Computed values

HSE12 predicts that rhombohedral Sr2Ca2Zn3 (10-11) [#166] (8.9-Å-thick slab) has a computed electronic band gap of 0.00 eV.
vdW-DF-cx predicts that the (010) surface of SrHOI [Pnma] (10.5 Å film) has an ionization potential (IP) of 4.99 eV.
AM05 predicts that a neutral Te vacancy in Pb2SeTe [P4/nmm] (32-atom cell, from the pure elements) (remark: doubtful: it includes the strain energy of another functional's geometry) has a ΔE_f of 2.02 eV.
DFT (LDA) predicts that monoclinic Sc3Ga4AlAs8 [#6] (remark: doubtful) has a harmonic mean of the directional hole effective masses of 0.201 m0.
SCAN+rVV10 gives a substitutional Ir impurity at the Os site in monoclinic OsHCl6 [#12] (1 in every 4 substituted) (remark: doubtful: it includes the strain energy of another functional's geometry) a substitutional energy of 0.47 eV.
DFT-PBEsol predicts that orthorhombic NbPdSi [#62] has a formation energy per atom of -0.76 eV/atom.
DFT-r2SCAN gives monoclinic Pb4SnS3Se2 [#8] a volume of 27.6 Å^3/atom.
DFT-r2SCAN gives orthorhombic ZrMoSi (010) [#62] (3.5-Å-thick slab) a mean NN distance of 2.466 Å, a film thickness measured between the outermost atomic centers of 1.925 Å and a minimum atomic pair distance r_min of 2.235 Å.
DFT-HSE06 gives a substitutional Bi impurity at the Ta site in tetragonal NiTa2O6 [#136] (1 in every 8 substituted) a computed largest spacing between adjacent energy levels near the Fermi level of 2.781 eV, a computed gap between the highest occupied and lowest unoccupied levels of 2.781 eV, a net spin magnetisation per cell of 8 μ_B and a maximum local spin moment of 1.755 μ_B.
BEEF-vdW predicts that tetragonal RaBe2P2 (100) [#139] (5.6-Å-thick slab) has an ionization potential (IP) of 4.07 eV.
When MgGeO3 (ilmenite, R-3) is measured, the density is 4.97 g/cm³. DFT-HSE06 gives post-perovskite MgGeO3 [#63] a ρ of 5.315 g cm⁻³, a mean NN distance of 1.925 Å, a unit-cell edge length a of 2.805 Å, a unit-cell parameter b of 9.334 Å, a lattice constant c of 6.919 Å and an average distance between Ge and its 6 nearest neighbours of 1.900 Å.
DFT-r2SCAN gives tetragonal SrMg2SnSi (100) [#107] (4.6-Å-thick slab) a D(E) averaged from about 0.2 eV below to about 0.2 eV above E_F of 0.326 states/eV per atom.
HSEsol predicts that a substitutional Pb impurity at the Sn site in tetragonal PdAgSn4 [#123] (1 in every 16 substituted) (remark: doubtful) has a D(E) averaged from about 0.4 eV below to about 0.4 eV above E_F of 0.411 states/eV per atom.
DFT-HSE06 gives a substitutional Cl impurity at the C site (site 1 of 2) in rhombohedral Ti8C4N3O [#166] (1 in every 8 substituted) a D(E) averaged from about 0.4 eV below to about 0.4 eV above E_F of 0.271 states/eV per atom.
BLYP predicts that cubic PtGe2 (311) [#225] (9.0-Å-thick slab) has a D(E) averaged from about 0.2 eV below to about 0.2 eV above E_F of 0.413 states/eV per atom.
DFT-r2SCAN gives S substituting for O in La5B2N4O2 [P-1] (1 in 4) a D(E) averaged from about 0.4 eV below to about 0.4 eV above E_F of 0.244 states/eV per atom.
SOGGA gives monoclinic TaPt2Se3Te3 [#8] a computed electronic band gap of 0.00 eV.
DFT-HSE06 predicts that a substitutional Pt impurity at the Rh site (11-fold site) in hexagonal ScRh6P4 [#174] (1 in every 18 substituted) has a D(E) averaged from about 0.4 eV below to about 0.4 eV above E_F of 0.311 states/eV per atom.
DFT (LDA) gives a substitutional Ir impurity at the Al site in ZnAl2O4 spinel [#227] (1 in every 8 substituted) (remark: doubtful: it includes the strain energy of another functional's geometry) a substitutional energy of 6.93 eV.
DFT-HSE06 predicts that the (010) surface of AuAg4Al [Cmmm] (12.5 Å film) has a computed electronic band gap of 0.00 eV.
DFT-HSE06 predicts that the neutral Ru vacancy (next to 8 Ru, 2 Ta and 2 Ti) in tetragonal TiTaRu6 [#123] (supercell of 32 atoms) has a D(E) averaged from about 0.4 eV below to about 0.4 eV above E_F of 0.804 states/eV per atom.
DFT-PBEsol predicts that a substitutional S impurity at the Te site in tetragonal La5InTe4 [#87] (1 in every 16 substituted) has a D(E) averaged from about 0.4 eV below to about 0.4 eV above E_F of 0.559 states/eV per atom.
DFT-PBEsol predicts that Hf substituting for Mo (site 2 of 2) in β′-MoO3 [P21/c] (1 in 8) (remark: doubtful: the moment doesn't fit the electron count, so bands are partly filled on this k-mesh) has a net spin magnetisation per cell of 1.333 μ_B and a maximum local spin moment of 0.145 μ_B.
r2SCAN+D3(BJ) predicts that a two-dimensional structure of rhombohedral InAlSe3 [#160] (2 layers thick) (remark: doubtful) has an E_vac − E_CBM of 6.46 eV.